Simulation summary

TaScYb2O6 [P2_1/c] / r2SCAN / nearest neighbours (Ta–O) 2.01 Å / nearest neighbours (Sc–O) 2.10 Å / nearest neighbours (Yb–O) 2.31 Å